Calculated properties

## intermetallic Ag6InSn (space group #187)
DFT-PBEsol results
formation energy: -0.06 eV/atom

## NiCu7 (space group Fm-3m)
DFT-PBEsol results
remark: without LO-TO splitting
highest zone-center phonon: 273 cm-1